- CaPdO3 [R-3]: DFT-PBEsol (remark: without LO-TO splitting) highest Γ-point phonon frequency 639 cm^-1
- InAl$_3$As$_2$Sb$_2$ [R3m, rhombohedral], at 3 GPa: DFT-r2SCAN (remark: without LO-TO splitting) highest Γ-point phonon frequency 385 cm^-1
- Na2KPS4 [I-42m]: DFT-r2SCAN (remark: without LO-TO splitting) highest Γ-point phonon frequency 536 cm^-1
- ScSb$_2$Se$_2$S$_2$Br [C2/m, monoclinic], +2% uniaxial strain along [010]: rVV10 (remark: without LO-TO splitting) highest Γ-point phonon frequency 271 cm^-1